Calculated properties

At the r2SCAN level, VPbO2 (R-3m) (+2% uniaxial strain along [11-20]) (remark: doubtful: the cells may be in different spin or electronic states, so their differences needn't come from the stated change) shows a frequency of the lowest Γ-point optical mode (negative values denote imaginary frequencies) of -487.9 cm⁻¹.
At the PBEsol level, SnGe3S2Se2 (R3m) (at 3 GPa) shows a frequency of the lowest Γ-point optical mode (negative values denote imaginary frequencies) of 48.24 cm⁻¹.
At the PBEsol level, PdSeO4 (palladium(II) selenate) (C2/c) (+1.2% uniaxial strain along [100]) shows a frequency of the lowest Γ-point optical mode (negative values denote imaginary frequencies) of 94.62 cm⁻¹, an average high-frequency dielectric constant of 4.711 and a n∞ (orientational average) of 2.170.
At the r2SCAN level, CaFe3ZnAl (P2/m) shows a frequency of the lowest Γ-point optical mode (negative values denote imaginary frequencies) of 129.9 cm⁻¹.
According to PET-MAD-S 1.6 (machine-learned potential), Ba2LaTaO6 (I4/m) has a frequency of the lowest Γ-point optical mode (negative values denote imaginary frequencies) of -45.00 cm⁻¹.
At the PBEsol level, Ta2Hf5 (I4/mmm) shows a frequency of the lowest Γ-point optical mode (negative values denote imaginary frequencies) of 49.68 cm⁻¹.
At the PBEsol level, LiNbRhGa (F-43m) shows a frequency of the lowest Γ-point optical mode (negative values denote imaginary frequencies) of 192.5 cm⁻¹ and a refractive index difference ne − no of 0.000.
According to r2SCAN, LiC2O2 (C2/m) has a frequency of the lowest Γ-point optical mode (negative values denote imaginary frequencies) of 89.77 cm⁻¹.